First-principles data

When Ta4AuC2P (space group P-6m2) is calculated with DFT-r2SCAN, the density of states within about 0.4 eV of the Fermi energy is 0.350 states/eV per atom. When a neutral La interstitial in LaPtSb (lanthanum platinum antimonide) (space group P6$_{3}$mc, no. 186) (calculated in a cell of 24 atoms) is calculated with DFT-r2SCAN, the density of states within about 0.4 eV of the Fermi energy is 0.404 states/eV per atom. When a neutral C vacancy (next to 4 Mo, 1 Ta and 1 W) in TaW$_{2}$Mo$_{3}$C$_{3}$ (tantalum tungsten molybdenum carbide) (space group Cm, no. 8) (calculated in a cell of 27 atoms) is calculated with WC, the density of states within about 0.4 eV of the Fermi energy is 0.465 states/eV per atom. We ran HISS on a neutral Cu vacancy (site 2 of 2) in Cu3 La4 O4 S4 (space group Fmm2, no. 42) (calculated in a cell of 30 atoms) (remark: doubtful: the run may have ended in a false, metastable or unconverged electronic or spin state) and found that its density of states within about 0.4 eV of the Fermi energy is 0.302 states/eV per atom. When Ru substituting for Fe in Ti2FeIr (space group Fm-3m) (1 in 8) is calculated with DFT-PBEsol, the density of states within about 0.4 eV of the Fermi energy is 0.690 states/eV per atom, the spin polarisation near the Fermi level is 40.21 %, the M$_{tot}$ per cell is 5.929 μ_B and the maximum spin magnetic moment on a single atom is 1.327 μ_B. We ran DFT-r2SCAN on the Y-Ir-In compound Y$_{3}$Ir$_{2}$In$_{4}$ (space group P-6, no. 174) and found that its density of states within about 0.4 eV of the Fermi energy is 0.530 states/eV per atom. We ran DFT-PBEsol on neutral C at an interstitial site in Mn-Co compound MnCo$_{7}$ (space group Fm-3m, no. 225) (calculated in a cell of 32 atoms) and found that its density of states within about 0.4 eV of the Fermi energy is 1.391 states/eV per atom, its spin polarisation near the Fermi level is -11.62 % and its maximum spin magnetic moment on a single atom is 1.832 μ_B. We ran HISS on Sb substituting for Si in Fe2Si (space group P-3m1) (8.33% Sb) and found that its density of states within about 0.4 eV of the Fermi energy is 0.303 states/eV per atom, its spin polarisation near the Fermi level is -33.11 %, its M$_{tot}$ per cell is 57.7 μ_B and its maximum spin magnetic moment on a single atom is 3.098 μ_B. When Pd-site Au in Ca-Mg-Pd-Ga compound CaMgPd$_{2}$Ga$_{2}$ (space group P-3m1, no. 164) (on 1 of 12 sublattice sites) is calculated with DFT-r2SCAN, the density of states within about 0.4 eV of the Fermi energy is 0.396 states/eV per atom. When Nb substituting for Cr in Cr3Si (space group Pm-3n) (1 in 24) is calculated with r2SCAN+rVV10, the density of states within about 0.4 eV of the Fermi energy is 0.631 states/eV per atom. We ran r2SCAN+D3(BJ)-ATM on B2 PdAl (space group Pm-3m, no. 221) (remark: doubtful) and found that its density of states within about 0.4 eV of the Fermi energy is 0.322 states/eV per atom. We ran DFT-HSE06 on a neutral Mo vacancy in Ta4MoCr (space group P4/mmm) (24-atom cell) and found that its density of states within about 0.4 eV of the Fermi energy is 0.723 states/eV per atom.